Calculated properties

At the ωB97X-D3(BJ) level, gaseous AlH(OSiH3) (name: hydrido(siloxo)aluminium) shows a central atom–ligand distance d(Al–H) of 1.603 Å, a d(Al–O) of 1.692 Å and a bond angle ∠(H–Al–O) of 116 degrees.